{"compound": "entrance-channel complex of the gas-phase MoF6 + Si(NH2)(OSiH3)3 → Mo(NHSi(OSiH3)3)F5 + HF reaction", "system": "singlet; second reactant: a molecular model of an amino group on oxide; surface modeled: silicon oxynitride", "method": "r2SCAN-D4//ωB97X-D3(BJ)", "remark": "not checked against measurements", "enthalpy relative to the separated reactants at 298 K [kJ mol⁻¹]": -45.0}
{"compound": "exit-channel complex of the gas-phase RuF5 + SiH3 → RuF4 + SiH3F abstraction", "system": "quintet", "method": "r2SCAN-D4//ωB97X-D3(BJ)", "remark": "not checked against measurements", "enthalpy relative to the separated reactants at 298 K [kJ mol⁻¹]": -365.0}